crystal  space group  system  method  remark  result
cubic GaAs  -  Li-Si pair (Li_i–Si_As), charge 0, atom: Li with 1 Si at 2.46 Å, 3 As at 2.52 Å and 6 Ga at 2.80 to 2.91 Å, part of the defect  DFT-r2SCAN  -  ground-state q_Bader(Li) 0.84 e
AlN  F-43m, #216  Li interstitial at the (111) ISF, defect charge of +1  r²SCAN (VASP)  -  Q_Bader(Li), lowest-energy fault site 0.8 e; d_min(Li–N) at the minimum-energy site in the fault 1.909 Å; Bader charge on Li in the bulk-like region far from the fault 0.8 e; shortest nearest-neighbour distance d(Li–N) at a site remote from the fault 1.859 Å
SiC  P63mc, #186  Li interstitial at a 1SSF(4,2) on (0001), 6H stacking, Zhdanov indices ordered towards the Si face, total charge +1 e  DFT-r2SCAN  -  net Bader charge of Li on the most stable site near the fault center 0.81 e; Li first-neighbor distance on the lowest site close to the middle of the fault 1.888 Å
Li atom inserted into amorphous Ta40W35Si25  -  atom relaxed after insertion at the largest voids, unweighted mean over sites  DFT-r2SCAN  a learned potential made the glass  Bader effective charge of Li at the easiest hop's saddle, positive for electron loss 0.79 e; VB(Li) at the TS of the lowest-Ea hop 2.7 Å3; magnetic moment on Li at the transition state for the lowest-energy-barrier hop 0 Bohr magnetons; nearest-neighbor distance of Li at the saddle point of the lowest-barrier hop 2.25 Å